ordered PbS0.6Se0.4(1 0 0) in C2/m, 12.2 Å film
functional: EV93
ionization energy: 4.53 eV

RhAsS in P213, (001) surface, 11.5 Å film
functional: sX-LDA
ionization energy: 5.53 eV

CCdN2(11-20) in R-3m, 8.8 Å film
functional: r²SCAN
ionization energy: 5.10 eV

CsPSSe2(1 1 0) in Immm, 5.7 Å film
functional: LDA
ionization energy: 4.96 eV

Cd5SSeTe3(11-20) in R3m, 6.7 Å film
functional: HSE06
ionization energy: 5.94 eV

LaScNiP2 in P63mc, (10-10) surface, 3.5 Å film
functional: PBEsol
ionization energy: 2.83 eV

CdI4V in C2/m, isolated sheet, 1 layer
functional: HSE12s
ionization energy: 6.64 eV

ThPo2Br2 in C2/m, (001) surface, 6.7 Å film
functional: BEEF-vdW
ionization energy: 5.30 eV

Cd4HgSTe4 in R3m, (11-20) surface, 4.5 Å film
functional: HSE06
ionization energy: 5.86 eV

AsB2P(1 1 0) in I-42d, 8.2 Å film
functional: HISS
ionization energy: 6.29 eV

ordered In0.5Ga0.5O(11-20) in R-3m, 9.0 Å film
functional: HISS
ionization energy: 4.49 eV

AsGaIn2P2(1 0 0) in I-4m2, 8.2 Å film
functional: HSEsol
ionization energy: 5.45 eV

PbSeTeZn in P3m1, isolated sheet, 1 layer
functional: rVV10
remark: doubtful
ionization energy: 5.67 eV

MnO6Pd2 in P-31m, isolated sheet, 1 layer
functional: HSE06
ionization energy: 9.29 eV

NbO4Rh(1 1 0) in I4_1md, 11.9 Å film
functional: HSE06
ionization energy: 7.69 eV

H6PtSr2(1 1 0) in Cmce, 5.1 Å film
functional: vdW-DF2
ionization energy: 4.80 eV